DFT results

Ge on Ti's site in anatase TiO2 in I41/amd (net spin 1 μB at charge +1 and 0 μB at charge 0) was studied in DD-r2SCAN (remark: the host also self-traps holes; such values missed their lab check), where its vertical hole photoionization energy of the defect in charge state +1 equals 2.34 eV.